Calculated properties

RPBE//rev-vdW-DF2 run on reaction Mo(CH3C(CH2)(CH3)N)* → Mo* + CH3C(CH2)(CH3)N* on Si-terminated tetragonal MoSi2(112) (remark: no saddle, and the path may rise further) finished: energy of the proposed path's top above the adsorbed reactant = 1.30 eV
optB88-vdW//rev-vdW-DF2 run on Br atom transfer from adsorbed SiBr2N(CH3)2 to the Si-terminated Mo3Si(110) surface, leaving SiBrN(CH3)2* (remark: the same calculation in rev-vdW-DF2 missed its lab check; no saddle was found on the path) finished: energy of the proposed path's top above the adsorbed reactant = 0.22 eV
r2SCAN+rVV10//rev-vdW-DF2 run on SiHF3* dissociation to SiF3* + H* at the (0001) surface of ruthenium (remark: the same calculation in rev-vdW-DF2 missed its lab check; it probably has a faster way to split; no saddle was found on the path) finished: energy of the proposed path's top above the adsorbed reactant = 0.16 eV, energy of the proposed path's top relative to the gas-phase reactant = -0.18 eV
RPBE//rev-vdW-DF2 run on reaction Ti(CH2)(CH3)Cp2* → Ti(CH3)Cp2* + CH2* on Al-terminated Al3Ti(110) (remark: no saddle was found on the path) finished: energy of the proposed path's top above the adsorbed reactant = 0.18 eV
r2SCAN+rVV10//rev-vdW-DF2 run on the reaction W(C6H6)2* → W(cyclo[CCHCHCHCHCH])(C6H6)* + H* on Si-terminated tetragonal WSi2(112) (remark: the same calculation in rev-vdW-DF2 missed its lab check; the barrier may be too low, as DFT didn't follow the whole path; the barrier may be far too high, as the path may not begin at the reactant's lowest pose; no saddle, as the path falls straight to the products) finished: energy of the proposed path's top above the adsorbed reactant = 0.34 eV, energy of the proposed path's top relative to the gas-phase reactant = -1.08 eV
rev-vdW-DF2 run on reaction AlH3(N(CH3)3)* → AlH3* + N(CH3)3* on Al-terminated θ-CuAl2(001) precovered with 8.2 Cl per nm², supercell area of 1.46 nm² (remark: this method missed its lab check on clean surfaces' barriers; the surface itself rearranges; no saddle, and the path may rise further) finished: energy of the proposed path's top above the adsorbed reactant = 1.43 eV
optB88-vdW//rev-vdW-DF2 run on SiH2I* dissociation to SiH2* + I* over the Ru/Si-terminated CsCl-type RuSi(110) slab (remark: the same calculation in rev-vdW-DF2 missed its lab check; no saddle was found on the path) finished: energy of the proposed path's top above the adsorbed reactant = 0.18 eV
r2SCAN+rVV10//rev-vdW-DF2 run on adsorbed-state dissociation Hf(HN(CH3)2)(NH2)* → Hf(NH2)* + HN(CH3)2* on HfN(100) terminated by both Hf and N (remark: the same calculation in rev-vdW-DF2 missed its lab check; the program warned about an electronic state; no saddle, as the path falls straight to the products) finished: energy of the proposed path's top above the adsorbed reactant = 0.67 eV
rev-vdW-DF2 run on reaction Ti(NH2)CpCl3* → Ti(HCl)Cp(NH)Cl2* on N/Ti-terminated TiN(100) (remark: this method missed its lab check; no saddle, and the path may rise further; a reactant or product has no intact minimum) finished: energy of the proposed path's top above the adsorbed reactant = 2.33 eV
RPBE//rev-vdW-DF2 run on Al(C2H5)F2(ads) → AlF2(ads) + C2H5(ads) on mixed-terminated (Al/Co) CoAl(110) (remark: an earlier saddle may be higher; no saddle was found on the path) finished: energy of the proposed path's top above the adsorbed reactant = 0.48 eV, energy of the proposed path's top relative to the gas-phase reactant = -0.45 eV
rev-vdW-DF2 run on SiHCH3* dissociation to SiCH3* + H* at the (111) surface of nickel (remark: this method missed its lab check; a stray imaginary mode, so a lower structure may lie near; no saddle was found on the path) finished: energy of the proposed path's top above the adsorbed reactant = 0.00 eV
RPBE//rev-vdW-DF2 run on Al(CH3)Cl2* → Al(CH3)Cl* + Cl* on Al/Rh-terminated RhAl(110) (remark: no saddle was found on the path) finished: energy of the proposed path's top above the adsorbed reactant = 0.04 eV, energy of the proposed path's top relative to the gas-phase reactant = -0.72 eV
RPBE//rev-vdW-DF2 run on RhCl(CO)2* → Rh(CO)2* + Cl* on Rh(111) precovered with 6.0 Cl/nm², supercell area of 1.01 nm² (remark: an adsorbed state may be short-lived; no saddle, and the path may rise further) finished: energy of the proposed path's top above the adsorbed reactant = 2.06 eV
RPBE//rev-vdW-DF2 run on surface-mediated loss of the CH3C(O)CC(CH3)O ligand, Ni(CH3C(O)CC(CH3)O)* → Ni* + CH3C(O)CC(CH3)O*, on Al/Ni-terminated NiAl(110) (remark: no saddle was found on the path) finished: energy of the proposed path's top above the adsorbed reactant = 0.43 eV
rev-vdW-DF2 run on the reaction SiI2N(C(CH3)(NCH3))(CH3)* → SiIN(C(CH3)(NCH3))(CH3)* + I* on Si-terminated IrSi(011) (axes b < a < c) (remark: this method missed its lab check; no saddle, as the path falls straight to the products) finished: energy of the proposed path's top above the adsorbed reactant = 0.07 eV
rev-vdW-DF2 run on Ni(CO)2(ads) → Ni(CO)(ads) + CO(ads) on mixed-terminated (Ni/Si) NiSi(111) (remark: this method missed its lab check; no saddle was found on the path) finished: energy of the proposed path's top above the adsorbed reactant = 0.11 eV
RPBE//rev-vdW-DF2 run on splitting of W(CH3)5* into co-products W(CH3)4* and CH3* on the (110) face of tungsten (remark: no saddle, as the path falls straight to the products) finished: energy of the proposed path's top above the adsorbed reactant = 0.00 eV
optB88-vdW//rev-vdW-DF2 run on the reaction H2* → 2 H* on Mo(110) precovered with 4.5 N(CH3)2 per nm², 1.12 nm² cell (remark: the same calculation in rev-vdW-DF2 missed its lab check on clean surfaces' barriers; it may split as it lands; the layer rearranges into a higher form than its reference, and a lower one may exist; no saddle, as the path falls straight to the products) finished: energy of the proposed path's top above the adsorbed reactant = 0.11 eV
r2SCAN+rVV10//rev-vdW-DF2 run on reaction Ta(N(CH3)2)4N* → Ta(N(CH3)2)3N* + N(CH3)2* on N-terminated ε-TaN(10-11) (remark: the same calculation in rev-vdW-DF2 missed its lab check; no saddle, as the path falls straight to the products) finished: energy of the proposed path's top above the adsorbed reactant = 0.08 eV
r2SCAN+rVV10//rev-vdW-DF2 run on reaction Ir(C2H4)(Cp)* → Ir(C2H4)* + (Cp)* on Ir(211) (remark: the same calculation in rev-vdW-DF2 missed its lab check; no saddle, as the path falls straight to the products; the top lies below the separated reactants or products) finished: energy of the proposed path's top above the adsorbed reactant = -0.02 eV
rev-vdW-DF2 run on Al(CH3)ClF* dissociation to AlClF* + CH3* on RuAl(100)-Al (remark: this method missed its lab check; no saddle, as the path falls straight to the products) finished: energy of the proposed path's top above the adsorbed reactant = 1.11 eV, energy of the proposed path's top relative to the gas-phase reactant = -1.21 eV
optB88-vdW//rev-vdW-DF2 run on splitting of adsorbed SiBrI3 into adsorbed SiI3 and one bromine adatom on the silicon-terminated (210) face of TiSi (axis lengths b < c < a) (remark: the same calculation in rev-vdW-DF2 missed its lab check; an adsorbate has partly split; it probably has a faster way to split; no saddle was found on the path) finished: energy of the proposed path's top above the adsorbed reactant = 0.22 eV
rev-vdW-DF2 run on reaction Co(Me-amd)2* → Co(Me-amd)* + Me-amd* on Si-terminated CoSi2(111), Me-amd: N,N'-dimethylacetamidinate (remark: this method missed its lab check; no saddle, as the path falls straight to the products) finished: energy of the proposed path's top above the adsorbed reactant = 0.06 eV, energy of the proposed path's top relative to the gas-phase reactant = -4.04 eV
rev-vdW-DF2 run on the reaction Ni(CO)* → Ni* + CO* on Si-terminated NiSi2(111) (remark: this method missed its lab check; no saddle was found on the path) finished: energy of the proposed path's top above the adsorbed reactant = 1.35 eV
r2SCAN+rVV10//rev-vdW-DF2 run on formation of TiBr3* and CH3C(CH2)CH3* from Ti(CH3C(CH2)CH3)Br3* on the Al-terminated (110) facet of γ-phase TiAl (remark: the same calculation in rev-vdW-DF2 missed its lab check; the energy of spin polarization is rev-vdW-DF2's; the barrier may be far too high, as the path may not begin at the reactant's lowest pose; no saddle, as the path falls straight to the products; the slab's lower magnetic state isn't used) finished: energy of the proposed path's top above the adsorbed reactant = 0.30 eV
r2SCAN+rVV10//rev-vdW-DF2 run on Al(C2H5)2I* → Al(C2H5)2* + I* on Al/Sc-terminated Al3Sc(111) (remark: the same calculation in rev-vdW-DF2 missed its lab check; an adsorbate has partly split; no saddle, as the path falls straight to the products) finished: energy of the proposed path's top above the adsorbed reactant = 0.06 eV
RPBE//rev-vdW-DF2 run on the reaction Ti(N(CH3)2)(Cp)* → Ti(N(CH3)2)* + (Cp)* on Si-terminated C54-TiSi2(111) (remark: no saddle, and the path may rise further) finished: energy of the proposed path's top above the adsorbed reactant = 1.79 eV
optB88-vdW//rev-vdW-DF2 run on the reaction SiHI2* → SiHI* + I* on Si-terminated NbSi2(10-12) (remark: the same calculation in rev-vdW-DF2 missed its lab check; no saddle, as the path falls straight to the products) finished: energy of the proposed path's top above the adsorbed reactant = 0.10 eV
rev-vdW-DF2 run on the reaction SiCl2CH2CHCH2* → SiClCH2CHCH2* + Cl* on Si-terminated MnP-type RhSi(011) (axes b < a < c) (remark: this method missed its lab check; no saddle, as the path falls straight to the products) finished: energy of the proposed path's top above the adsorbed reactant = 0.04 eV
rev-vdW-DF2 run on reaction Co(tmeda)Cl2* → CoCl2* + tmeda* on Co/Si-terminated CoSi(100), tmeda: tetramethylethylenediamine (remark: this method missed its lab check; no saddle, and the path may rise further) finished: energy of the proposed path's top above the adsorbed reactant = 0.11 eV, energy of the proposed path's top relative to the gas-phase reactant = -3.61 eV
rev-vdW-DF2 run on the reaction Al(CH3)2* → Al(CH3)* + CH3* on Al-terminated Al3Ta(110) (remark: this method missed its lab check; no saddle was found on the path; the top lies below the separated reactants or products) finished: energy of the proposed path's top above the adsorbed reactant = 0.11 eV
rev-vdW-DF2 run on AlH(CH3)Cl* → Al(CH3)Cl* + H* on Al/Ir-terminated IrAl(110) (remark: this method missed its lab check; a bond is so stretched that an adsorbate may be little more than its pieces; no saddle was found on the path) finished: energy of the proposed path's top above the adsorbed reactant = 0.21 eV